TaW4MoAs6 [P3m1], +1.6% uniaxial strain along [0001] / PBEsol / density of states within about 0.4 eV of the Fermi energy: 0.935 states/eV per atom / energy relative to the unstrained structure: 3.502 meV atom⁻¹ / stress along the uniaxial loading direction (positive for tension): 4.490 GPa
CSi2Sn9 [P3m1, trigonal], -2.4% uniaxial strain along [1-100], other dimensions held / PBEsol / density of states within about 0.4 eV of the Fermi energy: 0.236 states/eV per atom / energy relative to the unstrained structure: 3.892 meV atom⁻¹ / stress along the uniaxial loading direction (positive for tension): -1.892 GPa
GaFe [P4/mmm], on the lattice of PtFe / PBEsol / density of states within about 0.4 eV of the Fermi energy: 1.496 states/eV per atom / largest local spin magnetic moment μ_spin: 1.611 Bohr magnetons
O4TiV [I41md, tetragonal], +2% uniaxial strain along [100] / PBEsol / density of states within about 0.4 eV of the Fermi energy: 0.344 states/eV per atom / spin polarization near the Fermi level: 78.90 % / largest local spin magnetic moment μ_spin: 1.002 Bohr magnetons / energy relative to the unstrained structure: 4.412 meV atom⁻¹ / stress along the uniaxial loading direction (positive for tension): 7.251 GPa
Cu2MnSc8 [C2/m, monoclinic] / PBEsol / density of states within about 0.4 eV of the Fermi energy: 1.074 states/eV per atom
ordered Hf0.5Zr0.5NbGa [P4/nmm, tetragonal] / rMS-RPBEl / density of states within about 0.4 eV of the Fermi energy: 0.758 states/eV per atom
PbYZn [P63/mmc, hexagonal], -1.5% biaxial strain in the (11-20) plane / r²SCAN / density of states within about 0.4 eV of the Fermi energy: 0.167 states/eV per atom / energy relative to the unstrained structure: 4.354 meV atom⁻¹ / average in-plane stress (tensile positive): -1.957 GPa
Mg5O6Ta [C2/m, monoclinic] / MVS (remark: doubtful: a missing or small moment may come from starting with too little spin, or none) / density of states within about 0.4 eV of the Fermi energy: 0.334 states/eV per atom
ordered Hf0.75Zr0.25Se0.75Te1.25 [P3m1, trigonal], at 2 GPa / r²SCAN+D3(BJ) / density of states within about 0.4 eV of the Fermi energy: 0.205 states/eV per atom
C2NbW [Pmm2, orthorhombic], +3% uniaxial strain along [100] / r²SCAN / density of states within about 0.4 eV of the Fermi energy: 0.513 states/eV per atom / energy relative to the unstrained structure: 22.30 meV atom⁻¹ / stress along the uniaxial loading direction (positive for tension): 21.55 GPa
Al5MnOs6 [Cmmm, orthorhombic], on the lattice of MnFe6Al5 / r²SCAN-L / density of states within about 0.4 eV of the Fermi energy: 0.467 states/eV per atom / spin polarization near the Fermi level: 3.75 % / largest local spin magnetic moment μ_spin: 2.055 Bohr magnetons
CoV11 [Immm, orthorhombic], -2.4% uniaxial strain along [001] / r²SCAN / density of states within about 0.4 eV of the Fermi energy: 1.199 states/eV per atom / energy relative to the unstrained structure: 2.299 meV atom⁻¹ / stress along the uniaxial loading direction (positive for tension): -2.780 GPa
ordered TiCo2Ga0.5Al0.5 [I-4m2, tetragonal] / MS-B86bl / density of states within about 0.4 eV of the Fermi energy: 0.362 states/eV per atom / spin polarization near the Fermi level: 65.69 % / largest local spin magnetic moment μ_spin: 0.806 Bohr magnetons
ordered Ga0.5Al0.5As0.125P0.125Sb0.75 [Cm, monoclinic], at 3 GPa / r²SCAN / density of states within about 0.4 eV of the Fermi energy: 0.041 states/eV per atom
CuHg2Mg2S8Zn3 [Pm, monoclinic] / LAK / density of states within about 0.4 eV of the Fermi energy: 0.307 states/eV per atom
Ti2PtAl3 [P63/mmc], +1% biaxial strain in the (0001) plane / PBEsol / density of states within about 0.4 eV of the Fermi energy: 0.968 states/eV per atom / spin polarization near the Fermi level: -2.64 % / largest local spin magnetic moment μ_spin: 0.167 Bohr magnetons / energy relative to the unstrained structure: 2.490 meV atom⁻¹ / average in-plane stress (tensile positive): 2.537 GPa
Mo3S8Ta [Imm2, orthorhombic], at 3 GPa / GFN1-xTB (tight binding) / density of states within about 0.4 eV of the Fermi energy: 0.340 states/eV per atom
ZrIrAs [P42/mmc] / r²SCAN+SOC / density of states within about 0.4 eV of the Fermi energy: 0.585 states/eV per atom
Al6NiRu5 [Cmmm, orthorhombic] / PBEsol / density of states within about 0.4 eV of the Fermi energy: 0.612 states/eV per atom
TiAl2 [I41/amd], +3% biaxial strain in the (001) plane, other dimensions held / vdW-DF2 / density of states within about 0.4 eV of the Fermi energy: 0.491 states/eV per atom
C18H12CuS12 [P-1, triclinic] / SOGGA / density of states within about 0.4 eV of the Fermi energy: 0.138 states/eV per atom
Nb2PtS6 [P1, triclinic] / rev-vdW-DF2 / density of states within about 0.4 eV of the Fermi energy: 0.395 states/eV per atom / relative energy vs. C2/m ordering: -4.310 meV atom⁻¹
Ta5Si3 [I4/mcm], on the lattice of Pu5Si3 / PBEsol / density of states within about 0.4 eV of the Fermi energy: 0.652 states/eV per atom
Ag3Cu4In3Sn2 [R3m, rhombohedral] / PBEsol / density of states within about 0.4 eV of the Fermi energy: 0.341 states/eV per atom
Sb3Sc3TeY [Immm, orthorhombic], Immm order with 50% unlike pairs / PBEsol / density of states within about 0.4 eV of the Fermi energy: 0.363 states/eV per atom / relative energy vs. Amm2 ordering: 16.07 meV atom⁻¹
Sr2Ge3Se8 [C2/m], at 4 GPa / PBEsol / density of states within about 0.4 eV of the Fermi energy: 0.322 states/eV per atom
ordered VReS1.5Te2.5 [P3m1, trigonal], on the lattice of Mo2Re2S3Te5 / r²SCAN+rVV10 / density of states within about 0.4 eV of the Fermi energy: 0.473 states/eV per atom / spin polarization near the Fermi level: 22.23 %
As2Ba2MnO2Zn2 [I4/mmm, tetragonal], spins ferromagnetic / LDA / density of states within about 0.4 eV of the Fermi energy: 0.297 states/eV per atom / spin polarization near the Fermi level: -68.18 % / largest local spin magnetic moment μ_spin: 3.595 Bohr magnetons
tantalum(IV) sulfide [Pa-3, cubic] / rev-vdW-DF2 / density of states within about 0.4 eV of the Fermi energy: 0.893 states/eV per atom / energy difference ΔE with respect to the P-6m2 phase: 413.9 meV atom⁻¹
Ge4Li4Y3 [Immm, orthorhombic], on the lattice of Y3Cu4Ge4 / vdW-DF2 / density of states within about 0.4 eV of the Fermi energy: 0.242 states/eV per atom
CdCu2GeTe4 [Ama2, orthorhombic] / r²SCAN / density of states within about 0.4 eV of the Fermi energy: 0.384 states/eV per atom / relative energy vs. I-42m ordering: 66.48 meV atom⁻¹
Fe3Ni3Pd2Pt4 [P2/m, monoclinic] / EV93 / density of states within about 0.4 eV of the Fermi energy: 0.856 states/eV per atom / spin polarization near the Fermi level: -57.85 % / largest local spin magnetic moment μ_spin: 3.220 Bohr magnetons